PBEsol predicts that S1 Se1 Zn2 (P3m1, trigonal) has a calculated band gap of 1.40 eV.
rSCAN predicts that Al2 As1 Ga2 P3 (Pm, monoclinic) (+1.2% biaxial strain in the (100) plane) has a m$_{e}$* of 0.39 m₀.
PBEsol predicts that O6 Pb2 Sn1 Ti1 (P4/mmm, tetragonal) has a frequency of the lowest Γ-point optical mode (negative values denote imaginary frequencies) of -169.8 cm-1.
PBEsol gives NbC (niobium(IV) carbide) (R3m, rhombohedral) a ρ of 6.329 g/cm3, an average nearest-neighbor distance of 2.067 angstrom, a lattice parameter along the a axis of 3.431 angstrom, a lattice constant c of 56.69 angstrom and an average of the 4 shortest interatomic distances from the Nb site of 2.077 angstrom. As measured, NbC (cubic, Fm-3m) has a density of 7.82 g/cm³ (298 K).
PBEsol gives C2 Nb1 Ta1 (R$\bar{3}$m, rhombohedral) (+0.75% uniaxial strain along [0001]) a mean strain normal to the load axis of -0.203 %.
PBEsol predicts that MnNbAs2 (P-3m1) (+2% biaxial strain in the (0001) plane, other dimensions held) has a calculated band gap of 0.00 eV.
PBE+D3(BJ) gives Cl3 Cs2 I3 Sn2 (Pmmm, orthorhombic) (remark: doubtful: it includes the strain energy of another functional's geometry) a ΔH$_{f}$ of -1.38 eV/atom.
r2SCAN gives O8 Si3 Zr1 (Immm, orthorhombic) an orientationally averaged effective hole mass (harmonic average) of 1.607 m₀.
rev-vdW-DF2 gives Pt3 Se5 Te1 (P31m, trigonal) (+3% uniaxial strain along [11-20]) a lattice parameter along the a axis of 6.650 angstrom, a lattice constant c of 4.968 angstrom, a ρ of 9.492 g/cm3, an average nearest-neighbor distance of 2.562 angstrom, a smallest first-neighbour distance of selenium of 2.545 angstrom and a longest Se bond length in the first coordination shell of 2.600 angstrom.
PBEsol predicts that TiNbO4 (I-4m2) has a magnetic moment of 0.10 μB/atom.
PET-OMat-S (machine-learned potential) predicts that Hf2 O8 Si1 Zr1 (I$\bar{4}$m2, tetragonal) (+1.5% biaxial strain in the (001) plane) has a volume per atom of 12.5 Å3/atom.
PBEsol predicts that HfZrSe4 (Cmmm) has a ΔH$_{f}$ of -1.18 eV/atom.
PBE predicts that a freestanding sheet of S1 Se1 Sn1 (-0.8% biaxial strain in its plane) has a m$_{e}$* of 0.34 m₀.
PBEsol gives Mo1 N4 Zr3 (Cmmm, orthorhombic) (+1.5% uniaxial strain along [010], other dimensions held) a calculated band gap of 0.00 eV.
PBEsol gives GeSb2Te4 (I-4m2) a ΔH$_{f}$ of -0.01 eV/atom. Measurements on GeSb2Te4 (layered tetradymite-like, R-3m) find a formation enthalpy of -79.14 kJ/mol (298 K, silver-saturated, extrapolated from 455-505 K, EMF of galvanic cells).
PBE predicts that O9 Re2 W1 (P4/mmm, tetragonal) has a ΔH$_{f}$ of -1.89 eV/atom.